Within r²SCAN, BaMg2(BO3)2 (Fddd) is found to have a volumetric mass density of 3.34 g/cc and a cohesive energy Ec of 6.04 eV atom⁻¹.
Within r²SCAN, YCuSn (P63/mmc) is found to have a volumetric mass density of 6.87 g/cc, a cohesive energy Ec of 4.39 eV atom⁻¹ and a DOS(EF) of 0.28 per eV per atom.